Computed values

r2SCAN+rVV10 gives VSe2I2 [C2/m] a formation energy per atom of -0.51 eV/atom.